Simulation summary

Q: What does transition-state theory on r2SCAN+rVV10 give for one triplet O2 molecule in low-density amorphous SiO$_{2}$ (bottleneck of one cell, d(center–nearest atom) = 3.15 Å in the unperturbed host, guest–host d$_{min}$ = 3.12 Å for O···O) (remark: not checked against measurements; the glass is a bond-switching model; the search can miss sites where the gas takes an electron or reacts; the top is approximate, as no saddle converged; uncertain by an order of magnitude or more; a real film may be far more permeable)?
A: The common logarithm of that cell's permeation coefficient in mol/(m s Pa) for a dilute gas at 25 °C is -10.7, the common logarithm of that cell's permeation coefficient in mol/(m s Pa) for a dilute gas at 200 °C is -11.5, the common logarithm of that cell's permeation coefficient in mol/(m s Pa) for a dilute gas at 400 °C is -11.9 and the common logarithm of that cell's permeation coefficient in mol/(m s Pa) for a dilute gas at 900 °C is -12.1.